Relaxed structures from a DFT study of B on Si's site next to N on C's site in SiC (F-43m); 3C polytype

They can include metastable forms, forms that only their symmetry keeps from distorting, and reference structures, such as a clean host or a free molecule. Many lattices were held, and may come from another functional. Learned potentials proposed many of the starting structures, and made any amorphous part.

A supercell with the defect (1 B, 44 C, 1 N and 44 Si atoms), relaxed in r2SCAN:
90
Lattice="6.535 6.535 -4.3567 -6.535 4.3567 -6.535 -6.535 4.3567 6.535" pbc="T T T"
C -1.066 9.802 -9.822
Si -2.171 10.894 -8.713
C -1.078 7.625 -7.645
C -3.266 9.824 -7.61
C 1.085 9.8 -7.619
Si -4.36 6.531 -6.536
Si -2.172 8.717 -6.543
Si 2.175 8.71 -6.534
Si -4.354 10.924 -6.488
Si -0.004 10.891 -6.532
C -5.448 5.42 -5.465
C -1.109 5.426 -5.457
C -3.263 7.62 -5.455
C 1.081 7.618 -5.447
C -5.442 9.798 -5.445
C -1.096 9.807 -5.444
C -3.329 12.044 -5.339
Si -4.361 4.307 -4.388
Si -0.006 4.359 -4.359
Si -6.543 6.521 -4.354
Si -2.18 6.524 -4.364
Si 2.175 6.535 -4.355
Si -4.351 8.707 -4.36
Si -0.003 8.713 -4.355
Si -6.487 10.922 -4.357
Si -2.185 10.896 -4.345
B -4.152 12.864 -4.152
C -1.099 3.269 -3.277
C -3.273 5.424 -3.291
C 1.086 5.452 -3.26
C -5.443 7.613 -3.276
C -1.088 7.618 -3.267
C 3.268 7.624 -3.266
C -7.605 9.821 -3.27
C -3.262 9.791 -3.263
C 1.093 9.802 -3.266
C -5.34 12.043 -3.33
C -7.643 5.448 -3.248
Si -0.007 2.184 -2.185
Si -2.182 4.356 -2.183
Si 2.177 4.368 -2.167
Si -4.354 6.521 -2.188
Si 0.002 6.544 -2.165
Si -6.531 8.711 -2.184
Si -2.176 8.707 -2.178
Si 2.182 8.716 -2.173
Si -8.715 10.885 -2.178
Si -4.344 10.896 -2.187
Si -6.49 13.069 -2.209
Si -8.742 6.537 -2.131
C -1.092 1.093 -1.092
C -3.268 3.268 -1.088
C 1.084 3.269 -1.088
C -5.443 5.444 -1.088
C -1.089 5.447 -1.086
C -7.618 7.624 -1.091
C -3.264 7.616 -1.091
C 1.095 7.65 -1.062
C -9.825 9.779 -1.087
C -5.443 9.805 -1.1
C -1.091 9.805 -1.091
C -3.266 11.976 -1.083
Si -2.18 2.18 0.002
Si -4.352 4.36 0.003
Si -0.001 4.357 0.007
Si -6.532 6.535 0
Si -2.165 6.543 0.006
Si -8.745 8.664 -0.004
Si -4.355 8.713 -0.005
Si 0.01 8.753 0.01
Si -6.544 10.882 -0.008
Si -2.182 10.893 0.001
C -9.867 7.517 1.024
N 0.994 9.902 0.993
C -1.094 3.265 1.098
C -7.617 5.442 1.091
C -3.26 5.454 1.097
C -5.445 7.629 1.089
C -1.063 7.65 1.095
C -3.268 9.801 1.091
Si 0.007 10.885 2.142
Si -6.534 4.359 2.175
Si -2.175 4.365 2.193
Si -8.722 6.522 2.17
Si -4.356 6.543 2.182
Si -2.175 8.716 2.182
C -3.286 3.27 3.294
C -5.449 5.451 3.265
C -3.267 7.631 3.276
Si -4.393 4.352 4.365

A supercell with the defect (1 B, 44 C, 1 N and 44 Si atoms), relaxed in HSE06:
90
Lattice="6.535 6.535 -4.3567 -6.535 4.3567 -6.535 -6.535 4.3567 6.535" pbc="T T T"
C -1.066 9.802 -9.823
Si -2.17 10.893 -8.714
C -1.078 7.624 -7.645
C -3.266 9.824 -7.61
C 1.085 9.8 -7.619
Si -4.36 6.531 -6.536
Si -2.171 8.717 -6.544
Si 2.175 8.71 -6.533
Si -4.354 10.924 -6.488
Si -0.004 10.891 -6.532
C -5.448 5.42 -5.465
C -1.109 5.426 -5.457
C -3.263 7.62 -5.455
C 1.08 7.618 -5.447
C -5.442 9.798 -5.445
C -1.096 9.808 -5.444
C -3.331 12.045 -5.338
Si -4.361 4.306 -4.388
Si -0.005 4.359 -4.359
Si -6.543 6.521 -4.355
Si -2.18 6.524 -4.364
Si 2.175 6.535 -4.355
Si -4.351 8.708 -4.36
Si -0.003 8.714 -4.355
Si -6.486 10.922 -4.357
Si -2.186 10.897 -4.344
B -4.154 12.866 -4.154
C -1.099 3.269 -3.278
C -3.273 5.423 -3.291
C 1.086 5.452 -3.26
C -5.443 7.613 -3.276
C -1.089 7.618 -3.267
C 3.268 7.623 -3.266
C -7.605 9.821 -3.27
C -3.262 9.791 -3.263
C 1.093 9.802 -3.266
C -5.339 12.045 -3.332
C -7.643 5.448 -3.248
Si -0.007 2.184 -2.185
Si -2.182 4.356 -2.183
Si 2.177 4.368 -2.166
Si -4.354 6.521 -2.188
Si 0.002 6.545 -2.165
Si -6.531 8.712 -2.184
Si -2.176 8.707 -2.178
Si 2.182 8.716 -2.174
Si -8.715 10.884 -2.178
Si -4.344 10.897 -2.187
Si -6.49 13.068 -2.209
Si -8.742 6.536 -2.131
C -1.092 1.093 -1.092
C -3.268 3.267 -1.088
C 1.084 3.269 -1.088
C -5.443 5.444 -1.088
C -1.089 5.447 -1.086
C -7.618 7.624 -1.091
C -3.264 7.616 -1.091
C 1.095 7.65 -1.062
C -9.825 9.779 -1.087
C -5.443 9.806 -1.1
C -1.09 9.805 -1.09
C -3.266 11.976 -1.083
Si -2.18 2.179 0.002
Si -4.352 4.36 0.003
Si -0.001 4.357 0.007
Si -6.532 6.535 0
Si -2.165 6.544 0.006
Si -8.745 8.664 -0.004
Si -4.354 8.714 -0.006
Si 0.011 8.754 0.011
Si -6.544 10.882 -0.008
Si -2.182 10.893 0.001
C -9.869 7.515 1.023
N 0.996 9.899 0.996
C -1.094 3.265 1.098
C -7.617 5.442 1.091
C -3.259 5.454 1.097
C -5.445 7.629 1.089
C -1.063 7.65 1.096
C -3.268 9.801 1.091
Si 0.008 10.884 2.141
Si -6.534 4.358 2.175
Si -2.175 4.365 2.194
Si -8.722 6.522 2.169
Si -4.356 6.542 2.182
Si -2.175 8.715 2.182
C -3.286 3.27 3.294
C -5.449 5.451 3.266
C -3.268 7.63 3.276
Si -4.394 4.351 4.366

A supercell with the defect (1 B, 44 C, 1 N and 44 Si atoms), relaxed in PBEsol:
90
Lattice="6.535 6.535 -4.3567 -6.535 4.3567 -6.535 -6.535 4.3567 6.535" pbc="T T T"
C -1.068 9.801 -9.82
Si -2.171 10.893 -8.713
C -1.078 7.625 -7.644
C -3.267 9.823 -7.61
C 1.085 9.8 -7.619
Si -4.361 6.532 -6.536
Si -2.171 8.717 -6.543
Si 2.175 8.71 -6.534
Si -4.351 10.924 -6.489
Si -0.003 10.891 -6.532
C -5.447 5.422 -5.462
C -1.108 5.426 -5.457
C -3.262 7.621 -5.455
C 1.079 7.619 -5.447
C -5.442 9.799 -5.445
C -1.1 9.811 -5.443
C -3.34 12.055 -5.342
Si -4.358 4.307 -4.388
Si -0.005 4.358 -4.359
Si -6.542 6.521 -4.353
Si -2.179 6.525 -4.363
Si 2.174 6.535 -4.356
Si -4.35 8.709 -4.359
Si -0.005 8.716 -4.356
Si -6.487 10.922 -4.354
Si -2.193 10.905 -4.348
B -4.192 12.903 -4.19
C -1.101 3.267 -3.28
C -3.272 5.423 -3.29
C 1.085 5.451 -3.26
C -5.442 7.614 -3.275
C -1.089 7.62 -3.267
C 3.268 7.623 -3.266
C -7.604 9.821 -3.27
C -3.262 9.795 -3.263
C 1.093 9.802 -3.267
C -5.343 12.054 -3.341
C -7.642 5.448 -3.248
Si -0.007 2.183 -2.185
Si -2.181 4.355 -2.183
Si 2.177 4.368 -2.166
Si -4.353 6.521 -2.188
Si 0.002 6.544 -2.165
Si -6.53 8.712 -2.184
Si -2.175 8.709 -2.176
Si 2.182 8.716 -2.175
Si -8.715 10.884 -2.177
Si -4.348 10.904 -2.194
Si -6.491 13.066 -2.209
Si -8.742 6.534 -2.131
C -1.085 1.086 -1.091
C -3.266 3.265 -1.088
C 1.083 3.268 -1.089
C -5.442 5.444 -1.088
C -1.089 5.446 -1.086
C -7.617 7.624 -1.091
C -3.264 7.617 -1.091
C 1.096 7.647 -1.064
C -9.822 9.78 -1.086
C -5.443 9.809 -1.102
C -1.084 9.804 -1.084
C -3.266 11.977 -1.084
Si -2.177 2.176 0.002
Si -4.351 4.359 0.002
Si -0.001 4.357 0.007
Si -6.532 6.535 0
Si -2.166 6.543 0.005
Si -8.745 8.664 -0.001
Si -4.355 8.715 -0.007
Si 0.015 8.743 0.015
Si -6.544 10.882 -0.008
Si -2.181 10.892 0
C -9.878 7.519 1.015
N 1.031 9.864 1.031
C -1.094 3.264 1.098
C -7.619 5.443 1.091
C -3.259 5.453 1.097
C -5.444 7.627 1.09
C -1.065 7.647 1.096
C -3.269 9.801 1.091
Si -6.534 4.358 2.175
Si -2.174 4.364 2.193
Si -8.73 6.526 2.162
Si -4.355 6.54 2.184
Si -2.177 8.715 2.182
Si 0.012 10.879 2.151
C -3.283 3.269 3.292
C -5.448 5.444 3.272
C -3.268 7.63 3.277
Si -4.384 4.346 4.37

A supercell with the defect (1 B, 44 C, 1 N and 44 Si atoms), relaxed in RPBE:
90
Lattice="6.535 6.535 -4.3567 -6.535 4.3567 -6.535 -6.535 4.3567 6.535" pbc="T T T"
C -1.068 9.801 -9.819
Si -2.171 10.893 -8.713
C -1.078 7.625 -7.644
C -3.267 9.823 -7.61
C 1.085 9.801 -7.619
Si -4.361 6.532 -6.536
Si -2.171 8.717 -6.543
Si 2.175 8.71 -6.534
Si -4.351 10.924 -6.489
Si -0.004 10.891 -6.532
C -5.447 5.422 -5.462
C -1.108 5.426 -5.457
C -3.262 7.621 -5.455
C 1.079 7.619 -5.447
C -5.442 9.799 -5.445
C -1.099 9.81 -5.443
C -3.338 12.053 -5.343
Si -4.358 4.307 -4.387
Si -0.005 4.359 -4.359
Si -6.542 6.521 -4.353
Si -2.179 6.525 -4.363
Si 2.174 6.535 -4.356
Si -4.35 8.709 -4.359
Si -0.005 8.715 -4.356
Si -6.487 10.922 -4.354
Si -2.192 10.904 -4.348
B -4.185 12.896 -4.184
C -1.101 3.267 -3.279
C -3.272 5.424 -3.29
C 1.085 5.451 -3.261
C -5.442 7.614 -3.275
C -1.089 7.619 -3.267
C 3.268 7.623 -3.266
C -7.605 9.821 -3.27
C -3.262 9.794 -3.263
C 1.093 9.802 -3.267
C -5.343 12.053 -3.339
C -7.642 5.448 -3.248
Si -0.007 2.183 -2.185
Si -2.181 4.355 -2.183
Si 2.177 4.368 -2.166
Si -4.353 6.521 -2.188
Si 0.002 6.544 -2.166
Si -6.53 8.712 -2.184
Si -2.175 8.709 -2.176
Si 2.182 8.716 -2.175
Si -8.715 10.884 -2.177
Si -4.348 10.903 -2.193
Si -6.492 13.066 -2.209
Si -8.742 6.534 -2.132
C -1.087 1.087 -1.091
C -3.266 3.265 -1.088
C 1.084 3.268 -1.089
C -5.442 5.444 -1.088
C -1.089 5.446 -1.086
C -7.617 7.624 -1.092
C -3.264 7.617 -1.091
C 1.095 7.647 -1.064
C -9.822 9.781 -1.086
C -5.443 9.808 -1.101
C -1.085 9.805 -1.086
C -3.266 11.977 -1.084
Si -2.178 2.177 0.002
Si -4.351 4.359 0.002
Si -0.001 4.357 0.007
Si -6.532 6.535 0
Si -2.166 6.543 0.006
Si -8.744 8.665 -0.001
Si -4.355 8.714 -0.007
Si 0.013 8.744 0.013
Si -6.544 10.882 -0.008
Si -2.182 10.892 0.001
C -9.876 7.52 1.016
N 1.029 9.866 1.028
C -1.094 3.264 1.098
C -7.618 5.443 1.091
C -3.259 5.453 1.097
C -5.444 7.628 1.09
C -1.065 7.647 1.096
C -3.269 9.801 1.091
Si -6.534 4.358 2.175
Si -2.174 4.364 2.193
Si -8.728 6.526 2.163
Si -4.355 6.54 2.184
Si -2.177 8.715 2.182
Si 0.01 10.881 2.151
C -3.283 3.27 3.292
C -5.448 5.445 3.27
C -3.268 7.63 3.277
Si -4.384 4.348 4.369
